Calculated properties

At the r2SCAN meta-GGA level, a 3C-SiC crystal (F-43m) with 1.5×10²¹ titanium atoms per cubic centimeter incorporated on 3.12% of its carbon sites (periodic doping, neutral charge state, lattice vectors held at pristine r2SCAN values, 3m symmetry at the dopant) (remark: not checked against measurements) shows a linear lattice strain per dopant density of 4.31 Å³ and a computed change in the band gap from the dopants' lattice strain alone of 0.013 eV.